DFT results

[PBE] PbFCl-type lanthanum oxychloride: minimum optical phonon frequency ω_min at the Γ point (imaginary modes negative) = 100.5 cm-1
[PET-OMat-S (machine-learned potential)] ordered Cd0.25Zn0.75S0.75Se0.25 in P3m1: minimum optical phonon frequency ω_min at the Γ point (imaginary modes negative) = 41.65 cm-1
[Vashishta (force field)] wurtzite InP in P63mc, +2.25% shear strain between [11-20] and [1-100]: minimum optical phonon frequency ω_min at the Γ point (imaginary modes negative) = 71.69 cm-1
[PBEsol] Os2Nb in Fd-3m: minimum optical phonon frequency ω_min at the Γ point (imaginary modes negative) = -80.99 cm-1
[PBE+D3(BJ)] 2H-NbS2 in P63/mmc, at 2 GPa: minimum optical phonon frequency ω_min at the Γ point (imaginary modes negative) = 22.21 cm-1
[PBE] Al3AsSb2 in P3m1, biaxial ε∥ = -1.5%, (11-20) plane: minimum optical phonon frequency ω_min at the Γ point (imaginary modes negative) = 44.62 cm-1
[LDA] ZnPbSe2 in P63mc: minimum optical phonon frequency ω_min at the Γ point (imaginary modes negative) = 20.95 cm-1
[AIREBO (force field)] C, sheet, -1.2% biaxial strain in its plane: minimum optical phonon frequency ω_min at the Γ point (imaginary modes negative) = 507.9 cm-1
[PBE] strontium titanate in P4mm: minimum optical phonon frequency ω_min at the Γ point (imaginary modes negative) = -68.95 cm-1, relative permittivity εr (electronic contribution, averaged over directions) = 6.000, mean long-wavelength refractive index = 2.450; vs lab value: SrTiO3 (Pm-3m): electronic permittivity = 6.1 (refractive index squared), refractive index = 2.409 (single crystal, at 589 nm, Verneuil boule)
[SevenNet-l3i5 (machine-learned potential)] Li2O3 in C2/m: minimum optical phonon frequency ω_min at the Γ point (imaginary modes negative) = -215.6 cm-1
[PET-OMAD-S+D3(BJ) (machine-learned potential)] ordered Cd0.5Mg0.5Cl2 in C2/m: minimum optical phonon frequency ω_min at the Γ point (imaginary modes negative) = 69.49 cm-1
[PBEsol] Al2RuCo in P4/mmm, +3% strain applied along the [001] axis: minimum optical phonon frequency ω_min at the Γ point (imaginary modes negative) = 178.5 cm-1
[PBEsol] cesium hexafluorogermanate in Fm-3m: minimum optical phonon frequency ω_min at the Γ point (imaginary modes negative) = 58.91 cm-1, relative permittivity εr (electronic contribution, averaged over directions) = 2.110, mean long-wavelength refractive index = 1.452, double refraction (ne − no) = 0.000
[MACE-MPA-0 (machine-learned potential)] ordered Si0.5Ge0.5O2 in F-43m: minimum optical phonon frequency ω_min at the Γ point (imaginary modes negative) = -120.5 cm-1
[PET-OMAD-S (machine-learned potential)] Sr2BN2Cl in R-3m: minimum optical phonon frequency ω_min at the Γ point (imaginary modes negative) = 49.73 cm-1
[PBEsol+D3(BJ)] 1T-tin disulfide, biaxial ε∥ = +1%, (0001) plane: minimum optical phonon frequency ω_min at the Γ point (imaginary modes negative) = 207.6 cm-1